Computed values

[DFT (r2SCAN)] CmAsO4 [I41/a, tetragonal]: average QTAIM charge on Cm = 2.26 e, ⟨q_Bader⟩(As) = 2.86 e, ⟨q_Bader⟩(O) = -1.28 e
[DFT (r2SCAN)] Hf-Pt-Au compound HfPtAu [I4mm, tetragonal]: G = 72.7 GPa, Young modulus = 194 GPa, Poisson's ratio = 0.33, mass per unit volume = 17.8 g/cc, bulk modulus B = 191 GPa, Ranganathan–Ostoja-Starzewski anisotropy index = 1.1
[DFT (r2SCAN)] lanthanum rhodium phosphide (La2RhP) [Amm2, orthorhombic]: Rh-site Vzz = 7.18 ×10²¹ V/m², asymmetry parameter η of the Rh EFG tensor = 0.07, P-site Vzz = -2.31 ×10²¹ V/m², asymmetry parameter η of the P EFG tensor = 0.15
[DFT (r2SCAN)] Cu2InS3 [Fdd2]: 3d-projected local density of states at the Fermi level per eV per copper atom = 0.60, 5s-projected local density of states at the Fermi level per eV per indium atom = 0.011, 5p-projected local density of states at the Fermi level per eV per indium atom = 0.039, 3p-projected local density of states at the Fermi level per eV per sulfur atom = 0.45
[DFT (r2SCAN)] Ag3OsCl2F6 [C2/m, monoclinic]: AFM–PM transition temperature TN = 6.3 K, magnetic transition temperature from mean-field theory (MFT) = 9.4 K, Curie-Weiss temperature θCW = -12 K, spin-wave bandwidth = 1.9 meV, largest spin-wave velocity = 1.2 km s⁻¹, minimum magnon velocity v_min = 0.68 km s⁻¹
[r²SCAN+rVV10] CeBr2 [R3m]: saturation magnetisation μ_0M_s = 0.24 T
[DFT (r2SCAN)] Mg-Ni-Al compound MgNi4Al3 [R-3m, rhombohedral]: Ni 3d electron count per atom (filled states) = 9.0, EF-referenced center of mass of the occupied Ni 3d partial DOS = -2.19 eV, Al 3p electron count per atom (filled states) = 2.6, EF-referenced center of mass of the occupied Al 3p partial DOS = -4.14 eV
[DFT (r2SCAN)] ytterbium palladium boride (YbPd3B) [Pm-3m, cubic]: largest sphere-integrated spin magnetic moment = 0.36 μB
[DFT (r2SCAN)] La2Pt4GaAl [P-3m1]: enthalpy of formation = -1.13 eV atom⁻¹
[r²SCAN+U] silver nickel gold fluoride (AgNiAuF6) [P-31c, trigonal]: average volume per atom = 14.2 Å³/atom
[r²SCAN+rVV10] C12H11N3OS [P-1, triclinic]: enthalpy of formation = -0.02 eV atom⁻¹
[r²SCAN + SOC] lithium protactinium oxide (Li7PaO6) [P1, triclinic]: spin splitting of the valence band = 18 meV, valence-band spin-splitting constant = 0.14 eV Å, spin splitting ΔCB = 10 meV
[DFT (r2SCAN)] scandium bismuth phosphide (Sc2BiP) [R-3m, rhombohedral]: computed Eg = 0.00 eV
[DFT (r2SCAN)] copper aluminum germanide (Cu5AlGe) [P4/mmm, tetragonal]: small-sphere absorption in water over the 400–700 nm range = 26 μm²/μm³, small-sphere absorption in water over the 700–1350 nm range = 2.0 μm²/μm³
[DFT (r2SCAN)] Ag3AmF7 [Cm]: effective valence band density of states (300 K) = 4.1e+20 per cm³, VB1–VB2 splitting in the spin channel of the VBM = 0.04 eV, magnitude of the VBM offset between spin channels = 0.10 eV
[DFT (r2SCAN)] Sc-Zr-Pt compound ScZr2Pt2 [P4/mbm, tetragonal]: G = 43.9 GPa, Young modulus = 120 GPa, Poisson's ratio = 0.37, mass per unit volume = 10.3 g/cc, bulk modulus B = 149 GPa, Ranganathan–Ostoja-Starzewski anisotropy index = 0.38
[r²SCAN+U] SrZnMn(PO4)2 [P-1, triclinic]: computed Eg = 3.83 eV
[DFT (r2SCAN)] Ni-Rh-Ir compound NiRhIr [Imm2, orthorhombic]: real relative permittivity (n² − k²) at 633 nm = -31, ε2 at 633 nm = 35
[DFT (r2SCAN)] calcium holmium tantalum oxide (Ca2HoTaO6) [P21/c, monoclinic]: Ho 5d electron count per atom (filled states) = 1.3, band center ε_5d − E_VBM of occupied Ho states = -2.31 eV, Ta 5d electron count per atom (filled states) = 2.3, band center ε_5d − E_VBM of occupied Ta states = -3.17 eV, O 2p electron count per atom (filled states) = 5.1, band center ε_2p − E_VBM of occupied O states = -1.60 eV
[DFT (r2SCAN)] Nb-Au-Zn compound NbAuZn2 [P4/mmm, tetragonal]: 4d-projected local density of states at the Fermi level per eV per niobium atom = 0.73, 5d-projected local density of states at the Fermi level per eV per gold atom = 0.065, 3d-projected local density of states at the Fermi level per eV per zinc atom = 0.011
[DFT (r2SCAN)] erbium nickel indium germanide (Er4Ni2InGe4) [C2/m, monoclinic]: mean imaginary dielectric constant ε₂ due to interband transitions at wavelengths of 800 to 2500 nm = 25
[DFT (r2SCAN)] MnPt5Ga [P4/mmm]: imaginary part of the interband dielectric function at 0.5 eV = 57, imaginary part of the interband dielectric function at 0.75 eV = 48, imaginary part of the interband dielectric function at 1 eV = 33, imaginary part of the interband dielectric function at 1.25 eV = 27, imaginary part of the interband dielectric function at 1.5 eV = 26, imaginary part of the interband dielectric function at 2 eV = 27
[hybrid DFT (HSE06)] lead monotelluride [P63/mmc, hexagonal]: computed Eg = 0.55 eV; vs measured: PbTe (rock salt, Fm-3m): band gap = 0.32 eV (300 K)
[hybrid DFT (HSE06)] barium tantalum arsenide (Ba2TaAs3) [Cmcm, orthorhombic]: computed Eg (with SOC) = 0.00 eV